First-principles data

compound & space group & system & method & strain component in the direction normal to (0001) [%] \\
\hline
rhombohedral HgCd$_{2}$Zn$_{2}$S$_{5}$ & R3m, no. 160 & +1% equibiaxial strain in (0001) & DFT (PBE) & -0.729 \\
hexagonal WMoN$_{2}$ & P-6m2, no. 187 & +2.4% equibiaxial strain in (0001) & DFT (PBEsol) & -1.298 \\
hexagonal NaNbSe$_{2}$ & P6$_{3}$/mmc, no. 194 & +2.4% equibiaxial strain in (0001) & DFT (PBEsol) & -1.587 \\
Ru3Ni & P-6m2 & +3% biaxial strain in the (0001) plane & DFT (PBE) & -1.791 \\
trigonal Hf$_{5}$NbN$_{6}$ & P-3m1, no. 164 & +0.5% equibiaxial strain in (0001) & r2SCAN meta-GGA & -0.420 \\
ZrSiC2 & R3m & +1.2% biaxial strain in the (0001) plane & DFT (PBEsol) & -0.646 \\
rhombohedral Mg$_{2}$Cd$_{4}$ZnS$_{7}$ & R-3m, no. 166 & +2% equibiaxial strain in (0001) & DFT (PBE) & -1.458 \\
hexagonal graphite (carbon) & - & +2% equibiaxial strain in (0001) & rev-vdW-DF2 & 0.384 \\
SrCeO3 & P3m1 & +0.8% biaxial strain in the (0001) plane & DFT (PBE) & -0.846 \\
trigonal CdZn$_{3}$Te$_{4}$ & P3m1, no. 156 & +2.4% equibiaxial strain in (0001) & DFT (PBEsol) & -1.396 \\
trigonal ZrSnSSe$_{3}$ & P3m1, no. 156 & +2.4% equibiaxial strain in (0001) & r2SCAN+D3(BJ) & -1.483 \\
rhombohedral In$_{2}$GaAl$_{2}$N$_{5}$ & R3m, no. 160 & -1.2% equibiaxial strain in (0001) & DFT (PBEsol) & 0.600 \\
GeSb2SeTe3 & R3m & -1% biaxial strain in the (0001) plane & rVV10 & 1.145 \\
α-disodium carbonate & - & +4.5% equibiaxial strain in (0001) & DFT (PBE) & -4.203 \\
hexagonal TaNbN$_{2}$ & P-6m2, no. 187 & +2% equibiaxial strain in (0001) & DFT (PBE) & -1.033 \\
hexagonal HfAuGa & P-6m2, no. 187 & +4.5% equibiaxial strain in (0001) & DFT (PBE) & -3.331 \\
ZrReS4 & P-6m2 & +1% biaxial strain in the (0001) plane & PBE+D3(BJ) & -0.173 \\
trigonal In$_{2}$PSb & P3m1, no. 156 & +0.5% equibiaxial strain in (0001) & DFT-LDA & -0.275 \\
rhombohedral Cd$_{2}$PCl & R3m, no. 160 & +0.8% equibiaxial strain in (0001) & DFT (PBEsol) & -0.669 \\
Hf4C3N & R-3m & +0.5% biaxial strain in the (0001) plane & DFT (PBE) & -0.252 \\
KRbSn2O3 & R-3m & -0.8% biaxial strain in the (0001) plane & DFT-LDA & 0.208 \\
hexagonal CaMg$_{4}$Y & P-6m2, no. 187 & -0.8% equibiaxial strain in (0001) & DFT (PBEsol) & 0.467 \\
VSiC2 & P3m1 & +1.6% biaxial strain in the (0001) plane & DFT (PBEsol) & -1.237 \\
rhombohedral Hf$_{2}$ZrNb$_{2}$N$_{5}$ & R-3m, no. 166 & +1% equibiaxial strain in (0001) & DFT (PBE) & -1.013 \\